* HgSnBi (I4mm): mBEEF (remark: doubtful: it relaxed to a cell whose proportions differ from the given one's by over 8%) volume 27.5 A^3/atom